Calculated properties

Task: estimate the GGA-PBE result for a neutral H interstitial in Rh2O3 (space group R-3c) (40-atom cell) (remark: doubtful: the moment doesn't fit the electron count, so bands are partly filled on this k-mesh).
Answer: net spin moment of the cell 0.746 μB and largest spin moment on one atom 0.302 μB

Q: What does PBE+D3(BJ) give for a neutral Bi-on-Se antisite (site 3 of 3) in nevskite (BiSe) (space group P-3m1) (36-atom cell) (remark: doubtful)?
A: The net spin moment of the cell is 0.456 μB and the largest spin moment on one atom is 0.035 μB.

Task: estimate the r2SCAN meta-GGA result for a V_C^0 center in wurtzite SiC (biaxial ε∥ = +1.5% on (0001), 36 atoms/cell).
Answer: net spin moment of the cell 2 μB and largest spin moment on one atom 0.167 μB

Task: estimate the r²SCAN+rVV10 result for a Pb_Al center in AlPO4 (space group I-4, tetragonal) ((001)-oriented, in-plane biaxial strain of -1%, 1 of 8 sites doped).
Answer: net spin moment of the cell 1 μB and largest spin moment on one atom 0.217 μB